Computed values

According to DD-PBE0, interstitial O in a non-crystalline In-Ga-Zn mixed oxide (In:Ga:Zn = 3:2:1 by moles of metal) (at a site where it sits at charge 0 as a peroxide ion, one O bonded to In at 2.28, 2.43 and 2.49 Å, the other O to In at 2.14, 2.20 and 2.43 Å) (remark: a learned potential made the glass; not checked against measurements, and a related check on crystals missed; a single hole may be bound too weakly; one site in one model; a lower form of another sort isn't counted) has an effective correlation energy U of -0.56 eV.
According to HSE, an Al vacancy near the pseudomorphic Al₀.₅Ga₀.₅N/GaN(0001) interface (1.6 Å from interface 1 toward the Al₀.₅Ga₀.₅N interior, Ga-face ((0001)) GaN abutting Al₀.₅Ga₀.₅N, 4 N neighbour shell) (remark: one site in one model; a broken-symmetry spin state; this method missed its lab check) has an effective correlation energy U (charge 0) of 0.68 eV.
At the TASK level, N_O near the SiO₂/GaN polar-face interfaces (2.0 Å into a-SiO₂, interface 2 = N-face (0001̄) GaN in contact with SiO₂, site bonded to 1 Ga + 1 Si) (remark: one site in one model; the same calculation in HSE06 missed its lab check) shows an effective correlation energy U (charge +1) of 0.50 eV and an effective correlation energy U (charge 0) of 0.93 eV.
At the HSE level, V_Ga close to the coherent In₀.₅Ga₀.₅As/InP(001) heterointerface, In₀.₅Ga₀.₅As strained to InP (8.1 Å from the interface 1 plane, in In₀.₅Ga₀.₅As, coordinated to 4 As) (remark: one site in one model; the defect moves or rebonds away from this site; not converged with the cell's size; a broken-symmetry spin state; this method missed its lab check) shows an effective correlation energy U (charge 0) of -0.36 eV.
At the HISS level, interstitial O in a non-crystalline In-Ga-Zn mixed oxide (In:Ga:Zn = 1:2:1 by moles of metal) (at a site where it rests at charge 0 as a peroxide ion, with O bonded to Ga at 1.91 Å, Zn at 1.94 Å, and O bonded to Ga at 1.87 Å) (remark: a learned potential made the glass; not checked against measurements, and a related check on crystals missed; a single hole may be bound too weakly; one site in one model; includes a lasting rearrangement of the glass) shows an effective correlation energy U of -0.82 eV.
According to HSE, interstitial H near the nitrided SiO₂/4H-SiC(112̄0) interface (4.9 Å from interface 2 in a-SiO₂, bonded to 1 O for q = +1 and to 1 Si for q = -1) (remark: one site in one model; its depth differs with its charge; this method missed its lab check) has an effective correlation energy U (charge 0) of -1.06 eV.
According to HSE, substitutional In on an Hf site near the amorphous HfO₂/amorphous In₃GaZn₂O₈ interface (at a depth of 0.0 Å in amorphous In₃GaZn₂O₈ from interface 1, 6-fold coordinated by O) (remark: one site in one model; involves a charge at which the stack's own anions bond to each other; this method missed its lab check) has an effective correlation energy U (charge 0) of -0.85 eV.
According to HISS, a near-interfacial silicon vacancy in a SiO₂/Si₀.₇₅Ge₀.₂₅ heterostructure ((110) orientation, Si₀.₇₅Ge₀.₂₅ strained in plane to match silicon) (in the Si₀.₇₅Ge₀.₂₅, 2.6 Å away from interface 2, site bonded to 2 germanium and 2 silicon atoms) (remark: one site in one model; includes a wider rearrangement of the stack; the same calculation in HSE06 missed its lab check) has an effective correlation energy U (charge -1) of 0.40 eV.
At the TASK level, a Si vacancy defect near the (001) Si/Al₂O₃ interface (in Si, 8.6 Å from interface 1 (upper Si(001) face in contact with Al₂O₃), site coordinated by 4 Si) (remark: one site in one model; a nearby site is lower; a lower state of another sort isn't counted; the defect moves or rebonds away from this site; the same calculation in HSE06 missed its lab check) shows an effective correlation energy U (charge 0) of 0.63 eV and an effective correlation energy U (charge -1) of 0.40 eV.
At the HSE level, a P vacancy near the interface of Al2O3 on In-terminated InP(001) (8.0 Å into the InP from interface 1, the upper cation-terminated (001) face of InP against Al2O3, at a site bonded to 4 In) (remark: one site in one model; this method missed its lab check) shows an effective correlation energy U (charge 0) of -0.13 eV.
At the HISS level, Si on Hf's site near the interface of monoclinic HfO2(001) on amorphous SiO2 (3.9 Å into monoclinic HfO₂ from interface 1, site bonded to 7 O) (remark: one site in one model; includes a wider rearrangement of the stack; the same calculation in HSE06 missed its lab check) shows an effective correlation energy U (charge 0) of 3.74 eV.
At the HSE level, O interstitial near the amorphous Al₂O₃/amorphous InGaZn₄O₇ interface (6.4 Å inside a-InGaZn₄O₇ from interface 2, In coordination number 3 (q = 0) and 3 (q = -2)) (remark: one site in one model; includes a wider rearrangement of the stack; the defect moves or rebonds away from this site; not converged with the cell's size; its depth differs with its charge; this method missed its lab check) shows an effective correlation energy U (charge -1) of -0.74 eV.
According to HISS, the N_O defect in a-In-Ga-O (In/Ga = 1/5) (site: O, original bonds: O–Ga 1.84 Å, O–Ga 1.91 Å, O–Ga 1.95 Å) (remark: a learned potential made the glass; not checked against measurements, and a related check on crystals missed; a single hole may be bound too weakly; one site in one model) has an effective correlation energy U of 0.14 eV.
At the HISS level, H_i near the m-ZrO₂(001)/a-SiO₂ interface (0.4 Å from interface 1 in a-SiO₂, bonded to 1 O for q = +1 and to 2 Zr for q = -1) (remark: one site in one model; the H stays a proton, with its electrons on the stack's own atoms; its depth differs with its charge; the same calculation in HSE06 missed its lab check) shows an effective correlation energy U (charge 0) of -1.64 eV.
According to HSE, the N_O defect in a-Ga-Zn-O (Ga/Zn = 2/1) (O site with Ga–O bonds of 1.94 and 2.13 Å and Zn–O bonds of 1.97 and 1.98 Å before substitution) (remark: a learned potential made the glass; not checked against measurements, and a related check on crystals missed; a single hole may be bound too weakly; one site in one model; includes a lasting rearrangement of the glass) has an effective correlation energy U of -0.81 eV.
At the HISS level, an O vacancy near the interface of amorphous Al2O3 on ZnO(11-20) (2.3 Å into the ZnO from interface 1, at a site bonded to 4 Zn) (remark: one site in one model; the same calculation in HSE06 missed its lab check) shows an effective correlation energy U (charge +1) of -0.49 eV.
According to r²SCAN, self-trapped holes (a peroxide at charge +2) in amorphous In-Ga-Zn oxide (In:Ga:Zn = 2:3:1) (within a few Å of an O site at EV, initially d(O–Ga) = 1.86 Å, d(O–Zn) = 1.88 Å and d(O–In) = 2.06 Å) (remark: a learned potential made the glass; not checked against measurements, and a related check on crystals missed; a single hole may be bound too weakly; one site in one model; a lower form of another sort isn't counted; the holes would rather be in the valence band) has an effective correlation energy U of -0.33 eV.
According to TASK, O interstitial near the amorphous HfO₂/amorphous In₂O₃ interface (1.1 Å into the amorphous In2O3 from interface 2, bonded to 2 In + 1 O at charge +2, bonded to 1 Hf + 3 In at charge -2) (remark: one site in one model; includes a wider rearrangement of the stack; the defect moves or rebonds away from this site; not converged with the cell's size; the same calculation in HSE06 missed its lab check) has an effective correlation energy U (charge -1) of -0.73 eV.
According to HSE, a V_In defect in the vicinity of the interface between Al₂O₃ and the As-terminated (001) surface of In₀.₅Ga₀.₅As (2.3 Å toward the In₀.₅Ga₀.₅As interior from interface 2, at the lower, As-terminated (001) face of In₀.₅Ga₀.₅As against Al₂O₃, 4 As neighbour shell) (remark: one site in one model; the defect moves or rebonds away from this site; includes a wider rearrangement of the stack; this method missed its lab check) has an effective correlation energy U (charge -1) of -0.43 eV and an effective correlation energy U (charge -2) of 0.82 eV.
At the HSE level, substitutional N on an O site near the amorphous Al₂O₃/amorphous InGa₃Zn₂O₈ interface (mixed Ga/In/Zn coordination (1/2/1), 6.3 Å inside a-InGa₃Zn₂O₈ from interface 1) (remark: one site in one model; includes a wider rearrangement of the stack; not converged with the cell's size; an unsure charge correction; its depth differs with its charge; this method missed its lab check) shows an effective correlation energy U (charge +2) of -0.93 eV.
At the HSE level, an Al vacancy near the interface of SiO₂ on polar Al₀.₂₅Ga₀.₇₅N surfaces (at 5.8 Å into Al₀.₂₅Ga₀.₇₅N off interface 1, the Al₀.₂₅Ga₀.₇₅N (0001) metal-polar face bordering SiO₂, with bonds to 4 N) (remark: one site in one model; not converged with the cell's size; this method missed its lab check) shows an effective correlation energy U (charge -1) of 0.34 eV.
At the r²SCAN level, O interstitial near the amorphous ZrO₂/amorphous Al₂O₃ interface (5.3 Å inside a-ZrO₂ from interface 1, Zr coordination number 3 (q = +2) and 3 (q = -2)) (remark: one site in one model; its depth differs with its charge; the same calculation in HSE06 missed its lab check) shows an effective correlation energy U (charge 0) of 1.63 eV.
According to HSE06 (relaxed in HSE06), self-trapped holes (a peroxide at charge +2) in amorphous In-Ga-Zn oxide (In:Ga:Zn = 1:1:2) (on atoms within a few Å of an O site at EV, originally with Zn neighbours at 1.95 and 2.02 Å and In neighbours at 2.12 and 2.35 Å) (remark: a learned potential made the glass; not checked against measurements, and a related check on crystals missed; one site in one model) has an effective correlation energy U of -0.51 eV.
At the TASK level, interstitial O near the interface of SiO2 on Si3N4 (1.5 Å into the amorphous Si3N4 from interface 2, bonded to 3 Si at charge +2, bonded to 2 Si at charge -2) (remark: one site in one model; the defect moves or rebonds away from this site; its depth differs with its charge; the same calculation in HSE06 missed its lab check) shows an effective correlation energy U (charge -1) of 0.08 eV.
According to HISS, an As vacancy near the pseudomorphic In₀.₅Ga₀.₅P/GaAs(001) interface (4.9 Å from the interface 1 plane, in GaAs, coordinated to 4 Ga) (remark: one site in one model; the same calculation in HSE06 missed its lab check) has an effective correlation energy U (charge +2) of -0.20 eV, an effective correlation energy U (charge +1) of 0.95 eV and an effective correlation energy U (charge 0) of -0.04 eV.
According to TASK, interstitial H near the interface of Al2SiO5 on GaN(0001) (2.8 Å into the amorphous Al2SiO5 from interface 2, the N face, (000-1), of GaN against Al2SiO5, bonded to 1 O at charge +1, bonded to 1 Al at charge -1) (remark: one site in one model; its depth differs with its charge; the same calculation in HSE06 missed its lab check) has an effective correlation energy U (charge 0) of -3.88 eV.
At the r²SCAN level, the Si dangling bond with one Ge and two O back-bonds close to the interface between a SiO₂ overlayer and Ge(001) (1.1 Å into the a-SiO₂ from interface 2) (remark: one site in one model; a nearby site is lower; a lower state of another sort isn't counted; the same calculation in HSE06 missed its lab check) shows an effective correlation energy U (charge 0) of -0.35 eV.
At the TASK level, GeO₂/Ge(111) interface with a nearby oxygen vacancy (at a depth of 3.6 Å in amorphous GeO₂ from interface 1, 2-fold coordinated by Ge) (remark: one site in one model; the same calculation in HSE06 missed its lab check) shows an effective correlation energy U (charge -1) of -0.57 eV.
According to r²SCAN, interstitial O near the interface of ZrO2/SiO2 on Si(001) (2.4 Å into the amorphous SiO2 from interface 3, the second interface of SiO2 with ZrO2, bonded to 2 Si at charge 0, bonded to 2 Si at charge -2) (remark: one site in one model; the defect moves or rebonds away from this site; not converged with the cell's size; the same calculation in HSE06 missed its lab check) has an effective correlation energy U (charge -1) of -0.66 eV.
At the HISS level, an O vacancy near the interface of amorphous Al₂O₃ on monolayer WSe₂ (at a depth of 2.1 Å in amorphous Al₂O₃ from interface 1, 3-fold coordinated by Al) (remark: one site in one model; not converged with the cell's size; a lower structure may be missing; the same calculation in HSE06 missed its lab check) shows an effective correlation energy U (charge +1) of -0.80 eV.
At the HISS level, a Si vacancy near the interface of SiO2 on Si(111) (1.9 Å into the Si from interface 1, at a site bonded to 4 Si) (remark: one site in one model; a nearby site is lower; a lower state of another sort isn't counted; the carrier is trapped on other atoms nearby; the same calculation in HSE06 missed its lab check) shows an effective correlation energy U (charge -1) of 0.09 eV.
At the TASK level, an Al vacancy near the pseudomorphic Al₀.₂₅Ga₀.₇₅N/GaN(0001) interface (1.0 Å into Al₀.₂₅Ga₀.₇₅N from interface 2, N-face GaN (0001̄) / Al₀.₂₅Ga₀.₇₅N, 4-fold N coordination) (remark: one site in one model; the defect moves or rebonds away from this site; the same calculation in HSE06 missed its lab check) shows an effective correlation energy U (charge +3) of 1.38 eV.